PBE+D3(BJ) predicts that ZrSnS2Se2 (Pm) has a formation energy per atom of -0.93 eV atom⁻¹.
Measurements on ZrO2 (α, monoclinic, P21/c) find a formation enthalpy of -263.04 kcal/mol (single crystal, 298.15 K). DFT-LDA gives tetragonal ZrO2 (remark: doubtful: it includes the strain energy of another functional's geometry) a formation energy per atom of -3.85 eV atom⁻¹.